Simulation summary

Formula; Symmetry; System; Theory; Remark; Result; experiment
MoTe2; P-6m2, hexagonal; hydrogen interstitial defect; r2SCAN+rVV10 with HSE06 band edges; -; "transition level above valence band (+1/0) 0.99 eV; transition level below conduction band (+1/0) 0.28 eV; transition level above valence band (0/-1) 1.27 eV; transition level below conduction band (0/-1) 0.00 eV"; -
Mg2HgCdS4; I-42m, tetragonal; magnesium vacancy defect; r2SCAN with HSE06 band edges; further charges may be stable; "transition level above valence band (-1/-2) 1.46 eV; transition level below conduction band (-1/-2) 1.13 eV"; -
SrMgSi; Pnma, orthorhombic; lithium at the strontium position; r2SCAN with HSE06 band edges; -; "transition level above valence band (0/-1) 0.01 eV; transition level below conduction band (0/-1) 0.35 eV"; -
ZnAlAsSe; R3m, rhombohedral; carbon at the arsenic position; DD-RSH-CAM; -; "transition level above valence band (0/-1) 0.08 eV; transition level below conduction band (0/-1) 2.76 eV"; -
double perovskite Ba2CaTeO6; -; oxygen vacancy defect; DD-RSH-CAM; further charges may be stable; "transition level above valence band (+2/+1) 3.34 eV; transition level below conduction band (+2/+1) 3.55 eV; transition level above valence band (+1/0) 3.51 eV; transition level below conduction band (+1/0) 3.38 eV"; -
Ca3CuIrO6; C2/c, monoclinic; (110) surface plane, outermost layer O, subsurface Ca, from the bulk band edges; r2SCAN; -; electron affinity 3.58 eV; -
Ba2ZrTiO6; Fm-3m, cubic; niobium at the zirconium position; r2SCAN with HSE06 band edges; -; "unpaired electrons (charge +1) 0.00; unpaired electrons (charge 0) 1"; -
SrNb2O6; P21/c, monoclinic; -; r2SCAN; -; "energy above hull 0.0 meV/atom; cohesive energy 6.65 eV/atom; density 5.14 g/cm³"; density 5.174 g/cm³ (from XRD lattice parameters)
HfSiO4; I41/amd, tetragonal; silicon vacancy defect next to phosphorus at the silicon position; PBE0; "P_Si–v_Si(+1) can rearrange into a lower defect; P_Si–v_Si can rearrange into a lower defect"; transition level above valence band (+1/0) 2.43 eV; -
Zn5Te4S; Imm2, orthorhombic; sulfur antisite on the zinc site, position 2a, x/a = 0, y/b = 0, z/c = 0; r2SCAN+rVV10 with HSE06 band edges; further charges may be stable; "zero phonon line (hole capture at charge -1) 1.10 eV; relaxation energy (hole capture at charge -1) 0.81 eV; mean phonon energy (hole capture at charge -1) 18 meV; lower bound on the Huang Rhys factor (hole capture at charge -1) 45.6; classical barrier to nonradiative capture (hole capture at charge -1) 0.02 eV"; -
BiRhO3; Pnma; (011) surface, ending in half a plane of Rh over O and Bi, from the bulk band edges; r2SCAN; -; electron affinity 3.65 eV; -
Se2S; C2; F on S's site; r2SCAN+rVV10 with HSE06 band edges; -; "transition level above valence band (+1/0) 0.39 eV; transition level below conduction band (+1/0) 1.66 eV; transition level above valence band (0/-1) 1.08 eV; transition level below conduction band (0/-1) 0.97 eV"; -
SrRh2(P2O7)2; P-1, triclinic; (010) surface plane, outermost layer half a layer of SrRh, subsurface O, from the bulk band edges; HSE06; -; electron affinity 1.78 eV; -
NH4BePO4; Pna21, orthorhombic; (010) surface plane, outermost layer H, subsurface O, H and N; r2SCAN; -; surface energy 0.51 J/m2; -
ZnGa2GeN4; I-42m; (101) surface, ending in half a plane of Zn over N, from the bulk band edges; HSE06; -; ionization energy 6.45 eV; -
ZnO; -; zinc vacancy defect next to sodium at the zinc position; r2SCAN; -; transition level above valence band (-2/-3) 0.95 eV; -
rock-salt NaCl; Fm-3m; (110) surface, ending in NaCl over NaCl, from the bulk band edges; HSE06; -; ionization energy 7.62 eV; NaCl (Fm-3m): ionisation energy 8.54 eV (photoelectric threshold)
MgO; -; (100) surface plane, outermost layer MgO, subsurface MgO; r2SCAN; -; "outer atoms move out from slab middle (Mg) -0.02 Å; outer atoms move out from slab middle (O) 0.02 Å"; -
gamma-MnP4; -; self-trapped electron; r2SCAN; -; "trapping energy 0.05 eV; level below conduction band 0.28 eV; distortion energy 0.23 eV"; -
Sr5SeS4; C2/m; Li on Sr's site, site 4i at 0.4 0 0.6, in the growth that favours it most; r2SCAN+rVV10 with HSE06 band edges; -; formation energy with Fermi level in mid gap 0.53 eV; -
Sr2RhO4; I4/mmm, tetragonal; dilute Si solute; r2SCAN; it replaces Rh; "heat of solution at saturation 1.65 eV; change of volume -10.9 Å³ per solute atom"; -
YWN3; C2/c, monoclinic; (001) surface plane, outermost layer N, subsurface 2 N; r2SCAN; -; "filled surface states above valence top 0.53 eV; empty surface states below conduction bottom 0.14 eV; tensile surface stress averaged over directions 4.2 N/m"; -
Mg8B5N10I; Imma, orthorhombic; beryllium at the boron position, 8h site at (0, 0.11, 0.1); r2SCAN with HSE06 band edges; further charges may be stable; "zero phonon line (electron capture at charge 0) 2.45 eV; relaxation energy (electron capture at charge 0) 0.57 eV; mean phonon energy (electron capture at charge 0) 69 meV; lower bound on the Huang Rhys factor (electron capture at charge 0) 8.2; classical barrier to nonradiative capture (electron capture at charge 0) 1.56 eV; emission peak if radiative (electron capture at charge 0) 1.88 eV"; -
Sr2(CN2)I2; C2/m, monoclinic; -; HSE06; -; calculated layer band gap 5.20 eV; -